Calculated properties

According to ωB97M-V//ωB97X-D3(BJ), gaseous GaH3(PH3) (name: trihydrido(phosphine)gallium) has a P 3p character of the excess-electron orbital in the rearranged anion of 60 %, a H 1s character of the excess-electron orbital in the rearranged anion of 18 %, a Ga 4p character of the excess-electron orbital in the rearranged anion of 16 % and a root-mean-square (RMS) radius of the attached electron's orbital in the structurally rearranged anion of 2.3 Å.